V2TaTiO5N (P1); r2SCAN+U; atomic volume: 11 Å^3/atom
silver copper scandium sulfide AgCu2Sc3S6 (P31m); r²SCAN; bulk modulus B: 84 GPa
Ta2VSi6 (C222); revTPSS; density: 7.84 g/cm³; DOS(EF): 0.42 per eV per atom
ordered In0.75Ga0.25Te0.25Se0.75 (R3m); r²SCAN; atomic volume: 31 Å^3/atom
iron thiogermanate (P-42m); HSE06; calculated band gap Eg: 1.8 eV; vs observed: Fe2GeS4 (Pnma): band gap = 1.36 eV (direct)
aluminium titanate (Pnma), temperature: 300; Boltzmann equation in r2SCAN; r²SCAN-calculated mean κph at 300 K: 13.2 W/(m·K); lattice thermal conductivity along the least conductive direction at 300 K (BTE, r2SCAN): 12.34 W/(m·K); average phonon broadening relative to mode frequency at 300 K from the BTE with the r2SCAN functional: 2.20 %; proportion of κL due to wave-like phonon tunnelling at 300 K (Boltzmann equation, r2SCAN): 7.00 %; vs observed: Al2TiO5 (Cmcm): thermal conductivity = 2 W/(m K)
dinickel trioxide (Fddd); r2SCAN+U; shear modulus of elasticity: 82 GPa; Young's modulus (Y): 209 GPa
ordered Mg0.25Hg0.25Zn0.5Se (I-42m); r2SCAN+rVV10; net magnetic moment μ: 0.0 μB/atom